Task: estimate the r²SCAN+rVV10 result for LaAgSeTe in R-3m.
Answer: formation energy -1.4 eV/atom

Task: estimate the DFT-LDA result for AlGe2Sb in I-42d.
Answer: formation energy 0.1 eV/atom

Task: estimate the r²SCAN result for InAlGa2P2Sb2 in P1.
Answer: formation energy -0.3 eV/atom

Task: estimate the GGA-PBEsol result for Ru2PtAl3 in P4/mmm.
Answer: formation energy -0.8 eV/atom